First-principles data

With r²SCAN, we obtain for BaCa2MgSi2O8 (P-3) an isochoric specific heat at 298 K of 0.592 J/(g K).
With r2SCAN+rVV10, we obtain for Cs2SrCd2Te4 (C2/m) a mean on site force constant (Cs) of 24 N/m, a mean on site force constant (Sr) of 64 N/m, a mean on site force constant (Cd) of 68 N/m and a mean on site force constant (Te) of 70 N/m.
With r2SCAN+rVV10, we obtain for Ba2Sb (I4/mmm) a rms displacement along one axis at 0 K (Ba) of 0.047 Å and a rms displacement along one axis at 0 K (Sb) of 0.044 Å.
With r²SCAN, we obtain for BeSe (P42/mnm) (600 K) a median free path (heat carriers) of 36 nm, a median speed (heat carriers) of 2.7 km/s and a median lifetime (heat carriers) of 13 ps.
With r²SCAN, we obtain for Na5Tm4Si4O16F (I-4) (300 K) a lattice thermal conductivity within one 100 nm grain (a) of 1.5 W/(m K), a lattice thermal conductivity within one 100 nm grain (b) of 1.5 W/(m K) and a lattice thermal conductivity within one 100 nm grain (c) of 2.0 W/(m K).
With r²SCAN, we obtain for Ag2HgSiS4 (Pmn21) a rms displacement along one axis at 298 K (Ag) of 0.190 Å, a rms displacement along one axis at 298 K (Hg) of 0.184 Å, a rms displacement along one axis at 298 K (Si) of 0.108 Å and a rms displacement along one axis at 298 K (S) of 0.133 Å.
Calculations on CuCNH2S2 (P212121) with r²SCAN (remark: signs depend on the cell's orientation) yield a piezoelectric stress coefficient (e14) of -0.12 C/m², a piezoelectric stress coefficient (e25) of -0.06 C/m² and a piezoelectric stress coefficient (e36) of 0.01 C/m².
With r²SCAN, we obtain for Fe2P-type Ni2P a mean linear thermal expansion (100 K) of 10.1 ppm/K, a mean linear thermal expansion (200 K) of 14.2 ppm/K, a mean linear thermal expansion (300 K) of 15.6 ppm/K, a mean linear thermal expansion (400 K) of 16.2 ppm/K and a mean linear thermal expansion (500 K) of 16.5 ppm/K. Experiment gives it a linear thermal expansion coefficient of 15.05 10⁻⁶/K (300 to 1073 K).
With HSE06 + spin-orbit coupling, we obtain for electrons in Zn2P2Se6 (R-3) a Seebeck coefficient at 600 K (doping 1e+18 per cm³) of -405 μV/K, a Seebeck coefficient at 600 K (doping 1e+19 per cm³) of -216 μV/K, a Seebeck coefficient at 600 K (doping 1e+20 per cm³) of -93 μV/K and a Seebeck coefficient at 600 K (doping 1e+21 per cm³) of -90 μV/K.
Calculations on CuSn2As3 (Cc) with r2SCAN + spin-orbit coupling (remark: The undoped crystal's own electrons and holes change the coefficient by 10 μV/K or more up to 10¹⁹ per cm³ at 300 K, up to 10²⁰ at 600 K and up to 10²⁰ at 900 K, and the second set's often at heavier doping and lower temperature too. Those values, of which some even have their sign reversed, hang on the overlap, and on giving electrons and holes the same relaxation time. r2SCAN can close a real gap) yield a undoped conductivity over relaxation time (third, 300 K) of 1.3 ×10¹⁸ per Ω m s, a undoped conductivity over relaxation time (third, 600 K) of 4.2 ×10¹⁸ per Ω m s and a undoped conductivity over relaxation time (third, 900 K) of 9.0 ×10¹⁸ per Ω m s.
With HSE, we obtain for electron transport in NdRuAsO (P4/nmm) a Seebeck coefficient at 900 K (doping 1e+18 per cm³) of 5 μV/K, a Seebeck coefficient at 900 K (doping 1e+19 per cm³) of 5 μV/K, a Seebeck coefficient at 900 K (doping 1e+20 per cm³) of 5 μV/K and a Seebeck coefficient at 900 K (doping 1e+21 per cm³) of 6 μV/K.
Calculations on BaB12H12 (P31c) with r²SCAN (remark: signs depend on the cell's orientation) yield an ions' part of the Pockels coefficient (r33) of -2.39 pm/V, an ions' part of the Pockels coefficient (r51) of 1.45 pm/V, an ions' part of the Pockels coefficient (r13) of 1.31 pm/V and an ions' part of the Pockels coefficient (r11) of 0.00 pm/V.
With r2SCAN+rVV10, we obtain for La2NI3 (C2/m) (remark: without LO-TO splitting) a top optical phonon of 482 cm-1.
Calculations on NH4BePO4 (Pna21) with r²SCAN yield a spontaneous polarisation of 3.6 μC/cm², a switching barrier upper bound of 15.2 meV/atom, a polar well depth upper bound of 15.2 meV/atom, an ideal switching field upper bound of 126 MV/cm and a non-polar reference's energy above the crystal of 15.2 meV/atom.
With r²SCAN, we obtain for NaAlO2 (P41212) (remark: without LO-TO splitting) a top optical phonon of 879 cm-1.
With r²SCAN, we obtain for GeSi2S6 (C2/c) (300 K) a lattice thermal conductivity (a) of 3.4 W/(m K), a lattice thermal conductivity (b) of 2.9 W/(m K) and a lattice thermal conductivity (c) of 2.8 W/(m K).